Computed values

* Sr2La2O5 (130) surface [Cmcm, no. 63]: r2SCAN (remark: with the H2O split) E_ads(H2O) -1.92 eV